Computed values

the reaction CH3NC(CH3)NCH* + O* → CH3NC(CH3)NC* + OH* on Ru(0001) / r²SCAN+rVV10//rev-vdW-DF2 (remark: not checked against measurements) / reaction energy at infinite separation of the adsorbed species: 0.58 eV
the reaction Ti(C6H6)2* → Ti(C6H6)* + C6H6* on Si-terminated C54-TiSi2(111) / rev-vdW-DF2 (remark: this method puts whole depositions too far uphill) / reaction energy at infinite separation of the adsorbed species: -1.50 eV
CH₃OH(a) → CH₃O(a) + H(a) on CoSi₂(110)-Co/Si / RPBE//rev-vdW-DF2 (remark: not checked against measurements) / reaction energy at infinite separation of the adsorbed species: -0.69 eV
the reaction Mo(HBr)NBr* → MoNBr* + HBr* on Mo/N-terminated β-Mo2N(001) / optB88-vdW//rev-vdW-DF2 (remark: this method puts whole depositions too far uphill) / reaction energy at infinite separation of the adsorbed species: -0.19 eV
the reaction Al(CH3CH(CH2)CH3)2Br* → Al(CH3CH(CH2)CH3)Br* + CH3CH(CH2)CH3* on Al/Sc-terminated Al3Sc(111) / RPBE//rev-vdW-DF2 (remark: this method puts whole depositions too far uphill) / reaction energy at infinite separation of the adsorbed species: -0.05 eV
dissociation of adsorbed CH₂CO into adsorbed CHCO and H on Co(0001) / optB88-vdW//rev-vdW-DF2 (remark: not checked against measurements) / reaction energy at infinite separation of the adsorbed species: -0.44 eV
Pt (111), bare, reaction H2 → H* + H*, 1.07 nm² cell / optB88-vdW//r²SCAN+rVV10 (remark: not checked against measurements; its electronic state is in doubt) / energy change of reaction from isolated reactants to adsorbed products: -0.69 eV
PF₂_ads → PF_ads + F_ads step on the Ru/Si-terminated surface of CsCl-type RuSi(110) / rev-vdW-DF2 (remark: not checked against measurements) / reaction energy at infinite separation of the adsorbed species: 0.16 eV
amorphous Zr2Al2O7, reaction Al-O + NH3 → Al-NH2 + H-O of one molecule with one Al-O bond, mean over 3 typical bonds / rev-vdW-DF2 on r²SCAN+rVV10 geometries (remark: the same calculation in r2SCAN+rVV10 missed its lab check on reaction energies; a learned potential made the glass; the search is unsure in glasses with a metal; at some sites the attacked bond doesn't fully break; at some sites it includes a lasting rearrangement of the glass) / reaction energy ΔE referenced to the isolated molecule and the bare glass, negative if favorable: 1.76 eV
amorphous TiO2 with 4.1 OH per nm², reaction O-H* + Mo(cht)(CO)3 → O-Mo(CO)3(cht·H)* (Mo(cht)(CO)3 = tricarbonyl(cycloheptatriene)molybdenum), 1.46 nm² cell / ωB97M-V//r²SCAN+rVV10 (remark: not checked against measurements; one patch of a glass that a learned potential made) / energy change of reaction from isolated reactants to adsorbed products: -1.03 eV
a-SiO₂ (4.1 OH/nm²), reaction O-H* + GeCl4 → O-GeCl3* + HCl, 1.45 nm² cell / ωB97M-V//r²SCAN+rVV10 (remark: not checked against measurements; one patch of a glass that a learned potential made; the slab has a lower form) / energy change of reaction from isolated reactants to adsorbed products: -0.22 eV / energy of the separated products relative to the separated reactants: 0.09 eV / desorption energy of the gaseous by-product: 0.32 eV
a-Al₂O₃ (7.2 OH/nm²), reaction O-H* + MoCl5 → O-MoCl4* + HCl at a full inhibitor layer of benzenethiol (bound by PhSH + OH* → C6H5S* + H2O; 2.7 per nm²), 1.11 nm² cell / r²SCAN+rVV10 (remark: not checked against measurements; one patch of a glass that a learned potential made; the separated products may be too high; the slab has a lower form) / energy of the separated products relative to the separated reactants: -1.07 eV
hybrid organosilica glass (SiCOH) with CH₂ substituted for one in four bridging oxygens (simulation cell Si₃₂C₁₆O₄₈H₃₂), reaction Si-C + H2O → Si-OH + H-C of one molecule with one Si-C bond, at one 1.86 Å bond picked as typical, with the attacked Si bonded to 3 O and 1 C, and the leaving C to 2 H and 2 Si at angles of 106°, 109° and 117° to the bond / r²SCAN on r²SCAN+rVV10 geometries (remark: the same calculation in r2SCAN+rVV10 missed its lab check on reaction energies; the glass is a bond-switching model) / reaction energy ΔE referenced to the isolated molecule and the bare glass, negative if favorable: -0.19 eV
the reaction IrF* → Ir* + F* on Si-terminated IrSi(011) (axes b < a < c) / rev-vdW-DF2 (remark: this method puts whole depositions too far uphill) / reaction energy at infinite separation of the adsorbed species: -1.06 eV
a-HfO₂ (6.7 OH/nm²), reaction [CHO2]* + HfCl4 → Cl* + [CHO2]HfCl3* at a full inhibitor layer of HCOOH (bound by HCOOH + OH* → CHO2* + H2O; 6.7 per nm²), less one molecule per cell,, 1.19 nm² cell / ωB97M-V//r²SCAN+rVV10 (remark: not checked against measurements; in the adsorbed product the ligand only bridges to the surface; one patch of a glass that a learned potential made; other bonds change too) / energy change of reaction from isolated reactants to adsorbed products: -1.45 eV
the reaction Ta(NH)Cl3* → TaCl3* + NH* on N-terminated ε-TaN(10-11) / rev-vdW-DF2 (remark: this method puts whole depositions too far uphill) / reaction energy at infinite separation of the adsorbed species: -0.02 eV
Cu (111), bare, reaction AlMe2(OiPr) → AlMe(OiPr)* + Me* (AlMe2(OiPr) = isopropoxodimethylaluminium) at a full inhibitor layer of acetic acid (bound by AcOH → C2H3O2* + ½ H2; 6.7 per nm²), less one molecule per cell,, 1.48 nm² cell / r²SCAN+rVV10 (remark: not checked against measurements; the inhibitors move aside, over an unknown barrier) / energy change of reaction from isolated reactants to adsorbed products: -2.17 eV
HfSiO₄ (amorphous), reaction Hf-O + H2O → Hf-OH + H-O of one molecule with one Hf-O bond, lowest found in a search over such bonds / r²SCAN+rVV10 (remark: this method missed its lab check on reaction energies; a learned potential made the glass; the search is unsure in glasses with a metal; the attacked bond doesn't fully break) / reaction energy ΔE referenced to the isolated molecule and the bare glass, negative if favorable: -1.78 eV
amorphous Si₃N₄, surface groups: 4.3 NH₂/nm² + 4.3 NH/nm², reaction Mo(CO)6 → Mo(CO)5* + CO at a full inhibitor layer of benzenethiol (bound by PhSH + NH2* → C6H5S* + NH3; 3.4 per nm²), less one molecule per cell,, 1.16 nm² cell / r²SCAN+rVV10 (remark: not checked against measurements; its edge-sharing tetrahedra may be unusually reactive; one patch of a glass that a learned potential made; the slab has a lower form) / energy change of reaction from isolated reactants to adsorbed products: 0.12 eV / energy of the separated products relative to the separated reactants: 0.24 eV
*RhCl(CO)₂ + *Si → *Rh(CO)₂ + *SiCl on Rh(211) / optB88-vdW//rev-vdW-DF2 (remark: this method puts whole depositions too far uphill) / reaction energy at infinite separation of the adsorbed species: -0.13 eV
silicon-rich amorphous SiN:H containing 13 at.% hydrogen (modeled as Si₅₂N₅₆H₁₆), reaction Si-N + H2O → Si-OH + H-N of one molecule with one Si-N bond, at one 1.75 Å bond picked as typical, with the attacked Si bonded to 1 H and 3 N, and the leaving N to 3 Si at angles of 108° and 125° to the bond / rev-vdW-DF2 on r²SCAN+rVV10 geometries (remark: the same calculation in r2SCAN+rVV10 missed its lab check on reaction energies; the glass is a bond-switching model; the attacked bond doesn't fully break) / reaction energy ΔE referenced to the isolated molecule and the bare glass, negative if favorable: 0.97 eV
NiCl₂_ad → NiCl_ad + Cl_ad on δ-Ni₂Si (100) (Ni-terminated, axes b < a < c) / r²SCAN+rVV10//rev-vdW-DF2 (remark: this method puts whole depositions too far uphill) / reaction energy at infinite separation of the adsorbed species: -0.25 eV
BBB(ads) → B2(ads) + B(ads) on Al-terminated Al₃Ti(110) / optB88-vdW//rev-vdW-DF2 (remark: not checked against measurements; the surface itself rearranges) / reaction energy at infinite separation of the adsorbed species: 0.71 eV
bare Mo(110), reaction SiMe2(NMe2)2 → C6H17N2Si* + H* (by C-H scission; SiMe2(NMe2)2 = bis(dimethylamino)dimethylsilane), 1.12 nm² cell / r²SCAN+rVV10 (remark: not checked against measurements) / ΔE, separated reactants → adsorbed products, annealed surface: -2.79 eV
CHCCH* → CHC* + CH* step on the Si-terminated PtSi(011) surface, indexed with b < a < c / optB88-vdW//rev-vdW-DF2 (remark: not checked against measurements; the surface itself rearranges) / reaction energy at infinite separation of the adsorbed species: 1.64 eV
dissociation of adsorbed SiHCl₃ into adsorbed SiCl₃ and H on W(110) / RPBE//rev-vdW-DF2 (remark: not checked against measurements) / reaction energy at infinite separation of the adsorbed species: -2.24 eV
silicon (100) surface, 2×1 dimer reconstruction, with one hydrogen atom on each dimer atom, reaction Si-H* + MoO2Cl2 → Si-MoO2Cl* + HCl (with one of its O inserted into a bond of the surface), 1.18 nm² cell / HSE06-D3(BJ)//r²SCAN+rVV10 (remark: not checked against measurements; a structure isn't fully relaxed; other bonds change too) / energy of the separated products relative to the separated reactants: 0.13 eV / desorption energy of the gaseous by-product: 0.54 eV
CH₃Cl(ads) → CH₃(ads) + Cl(ads) on Al-terminated Al₃Ta(110) / rev-vdW-DF2 (remark: not checked against measurements) / reaction energy at infinite separation of the adsorbed species: -1.78 eV
dissociation step *CH₃N(C)CH₂CN(CH)CH₃ → *CH₃N(C)CH₂C + *CH₃NCH on the (111) facet of Ni / r²SCAN+rVV10//rev-vdW-DF2 (remark: not checked against measurements) / reaction energy at infinite separation of the adsorbed species: -0.68 eV
the reaction SiC* → C* + Si* on Si-terminated NbSi2(10-12) / r²SCAN+rVV10//rev-vdW-DF2 (remark: not checked against measurements) / reaction energy at infinite separation of the adsorbed species: 1.00 eV
amorphous SiOCN with 11% H (modelled as Si40O40N18C10H14), reaction Si-N + H2 → Si-H + H-N of one molecule with one Si-N bond, at one 1.77 Å bond picked as typical, with the attacked Si bonded to 1 O, 2 N and 1 C, and the leaving N to 3 Si at angles of 107° and 122° to the bond / r²SCAN+rVV10 (remark: this method missed its lab check on reaction energies; the glass is a bond-switching model; the attacked bond doesn't fully break) / reaction energy ΔE referenced to the isolated molecule and the bare glass, negative if favorable: 1.44 eV
the reaction PF3* → PF2* + F* on Si-terminated NiSi2(111) / optB88-vdW//rev-vdW-DF2 (remark: not checked against measurements) / reaction energy at infinite separation of the adsorbed species: -0.98 eV